Compound; Symmetry; System; Method; Remark; Result; experiment
Mn2IrPd; P4/mmm; -; optB86b-vdW; doubtful; DOS near E_F (about ±0.4 eV) 1.018 states/eV per atom; -
MoReS2Se2; Cm; -2.4% uniaxial strain along [010], other dimensions held; LDA; doubtful: the cells may differ in a second way, such as a distortion that only some of them made, so their differences needn't come from the stated change; DOS near E_F (about ±0.4 eV) 0.396 states/eV per atom; -
HfTi5Si6; Pmmm; at 20 GPa; PBEsol; -; DOS near E_F (about ±0.4 eV) 0.498 states/eV per atom; -
TiS2; Pa-3; -; PBEsol; -; DOS near E_F (about ±0.4 eV) 0.534 states/eV per atom; -
HfWS2Se2; P3m1; at 1 GPa; PBE+D3(BJ); -; DOS near E_F (about ±0.4 eV) 0.192 states/eV per atom; -
AlB5P6; Amm2; at 2 GPa; PBEsol; -; DOS near E_F (about ±0.4 eV) 0.084 states/eV per atom; -
W3Ti4MoSi8; Pm; +1.6% biaxial strain in the (010) plane, other dimensions held; PBEsol; -; "DOS near E_F (about ±0.4 eV) 0.650 states/eV per atom; energy difference ΔE with respect to the unstrained lattice 10.07 meV atom⁻¹; average in-plane stress (tensile positive) 6.716 GPa"; -
Y10Ge3Si3; P-62m; -; PBE; doubtful: the average over energy may be far from the value at the Fermi level itself, and can even change the other way; DOS near E_F (about ±0.4 eV) 0.643 states/eV per atom; -
Li3FeN2; Ibam; at 4 GPa; RPBE; -; "DOS near E_F (about ±0.4 eV) 0.362 states/eV per atom; spin polarization near E_F -38.58 %; largest local spin magnetic moment μ_spin 0.804 μB"; -
Re4S2SeTe5; Pm; -; LDA; -; DOS near E_F (about ±0.4 eV) 0.308 states/eV per atom; -
ordered Hf0.5Zr0.5N; P3m1; -; PBE; -; DOS near E_F (about ±0.4 eV) 0.255 states/eV per atom; -
LiCu2F5; Cmcm; -; PBEsol; -; "DOS near E_F (about ±0.4 eV) 0.390 states/eV per atom; spin polarization near E_F -80.80 %; largest local spin magnetic moment μ_spin 0.716 μB"; -
ZrTi2N3; Cmmm; -; PBE; -; DOS near E_F (about ±0.4 eV) 0.407 states/eV per atom; -
Pb3Si3C4Ge2; P3m1; -3% uniaxial strain along [1-100], other dimensions held; LDA; -; DOS near E_F (about ±0.4 eV) 0.191 states/eV per atom; -
MgVPCl; P4/mmm; -2.25% biaxial strain in the (001) plane; r²SCAN+rVV10; doubtful; DOS near E_F (about ±0.4 eV) 0.345 states/eV per atom; -
ZrTi5N6; C2/m; -; PBEsol; -; DOS near E_F (about ±0.4 eV) 0.409 states/eV per atom; -
rock-salt VO; Fm-3m; +3% biaxial strain in the (110) plane; r2SCAN; -; "DOS near E_F (about ±0.4 eV) 0.226 states/eV per atom; largest local spin magnetic moment μ_spin 2.426 μB"; -
Ga3Al2InSb6; Cm; +1.6% uniaxial strain along [100], other dimensions held; PBEsol; -; DOS near E_F (about ±0.4 eV) 0.408 states/eV per atom; -
La5Sn3; P6_3/mcm; -; PBE; -; DOS near E_F (about ±0.4 eV) 1.094 states/eV per atom; -
B2 MnZn; Pm-3m; -; PBE; -; "DOS near E_F (about ±0.4 eV) 0.609 states/eV per atom; largest local spin magnetic moment μ_spin 3.369 μB"; Mn0.50Zn0.50 (alloy, β1, CsCl type, Pm-3m): ordered moment 3.4 μB (for Mn, canted, total Mn moment, neutron diffraction)
ordered W0.25Mo0.75N; P3m1; +1.6% biaxial strain in the (0001) plane, other dimensions held; LDA; -; "DOS near E_F (about ±0.4 eV) 0.405 states/eV per atom; energy difference ΔE with respect to the unstrained lattice 13.59 meV atom⁻¹; average in-plane stress (tensile positive) 13.53 GPa"; -
AuCu5Sn6; C2/m; +1% uniaxial strain along [100]; PBE; -; "DOS near E_F (about ±0.4 eV) 0.360 states/eV per atom; energy difference ΔE with respect to the unstrained lattice 0.451 meV atom⁻¹; axial stress under uniaxial loading (tensile positive) 0.655 GPa"; -
Co3Bi2P2; C2/m; -; WC; -; DOS near E_F (about ±0.4 eV) 0.870 states/eV per atom; -
CoNi2GeSi2; Pmm2; at 4 GPa; r²SCAN+SOC; -; DOS near E_F (about ±0.4 eV) 0.316 states/eV per atom; -
Co3NiSi4; P2_1; +4.5% biaxial strain in the (100) plane; PBE+rVV10L; doubtful: the average over energy may be far from the value at the Fermi level itself, and can even change the other way; DOS near E_F (about ±0.4 eV) 0.407 states/eV per atom; -
TaNbW2Se8; Pmm2; -2.4% biaxial strain in the (010) plane; r²SCAN+D3(BJ); -; "DOS near E_F (about ±0.4 eV) 0.345 states/eV per atom; energy difference ΔE with respect to the unstrained lattice 18.42 meV atom⁻¹; average in-plane stress (tensile positive) -5.841 GPa"; -
BaFe2S3; Cmcm; -; PBE; -; DOS near E_F (about ±0.4 eV) 0.591 states/eV per atom; -
HfNbGe2O8; I-4; -; AM05; doubtful; DOS near E_F (about ±0.4 eV) 0.229 states/eV per atom; -
CoPdSi4; R-3m; -; r2SCAN; -; DOS near E_F (about ±0.4 eV) 0.213 states/eV per atom; -
Ru5Rh; P-3m1; +2.4% biaxial strain in the (0001) plane; PBE; -; "DOS near E_F (about ±0.4 eV) 0.980 states/eV per atom; energy difference ΔE with respect to the unstrained lattice 27.41 meV atom⁻¹; average in-plane stress (tensile positive) 12.84 GPa"; -
La4B2N5; C2/m; -; WC; -; DOS near E_F (about ±0.4 eV) 0.143 states/eV per atom; -
MgAg2; Fd-3m; -; r2SCAN; doubtful: the k-mesh, or the interpolation on it, may be too coarse; DOS near E_F (about ±0.4 eV) 0.397 states/eV per atom; -